formula & space group & method & remark & Ba$_{3}$Ta$_{2}$O$_{8}$–Ca$_{3}$Ta$_{2}$O$_{8}$ mixing energy (R$\bar{3}$m endmembers as reference) [meV per atom] \\
\hline
Ba2CaTa2O8 & R-3m & PBEsol & doubtful: the cell and its end members may not have kept one structure & 50.01 \\